First-principles data

Calculations on a (101) surface slab of Zr6C2N (film thickness ca. 10 Å, Miller indices {301} referred to the underlying tetragonal lattice) with HSE12s yield a computed band gap of 0.00 eV.